[DFT (r2SCAN)] MgHfPtCu (space group F-43m): volume = 16 A^3/atom
[r2SCAN+U] Mn₃Sn₃Te₂O₁₆ (space group Cm): volume = 13 A^3/atom
[r2SCAN+rVV10] C₁₃H₉NO₆ (space group P-1): volume = 10 A^3/atom
[r2SCAN+U] SrYCoO₄ (space group P1): volume = 12 A^3/atom
[DFT (r2SCAN)] RbKZnSn (space group P2₁/m): volume = 37 A^3/atom
[DFT (r2SCAN)] K₂LiAgF₆ (space group Fm-3m): volume = 14 A^3/atom
[DFT (r2SCAN)] Ba₅Nb₃O₃F₂₀ (space group P6₃/m): volume = 15 A^3/atom
[r2SCAN+U] Rb₂TlVOF₅ (space group I4mm): volume = 18 A^3/atom
[DFT (r2SCAN)] ZrFe₄Ag (space group F-43m): volume = 14 A^3/atom
[r2SCAN+U] SrCu(SO₄)₂ (space group P-1): volume = 12 A^3/atom
[DFT (r2SCAN)] BaSiB₂Se₆ (space group P1): volume = 23 A^3/atom
[DFT (r2SCAN)] ScPdSb (space group P6₃mc): volume = 20 A^3/atom